Formula  Symmetry  Method  Colour CIELAB (L*)  Colour CIELAB (a*)  Colour CIELAB (b*)  Colour CIELAB (C*)
La2Co2Br  P-6m2, No. 187  DFT (r2SCAN)  74  -3  5  6